First-principles data

crystal & case & method & remark & fraction of reflected electrons with conserved in-plane wavevector & electron band-switching probability on reflection \\
\hline
I4/mmm Pt2Si(112) with one adsorbed C atom per cell & 137 Å² surface cell & r²SCAN & not checked against measurements & 0.61 & 0.39 \\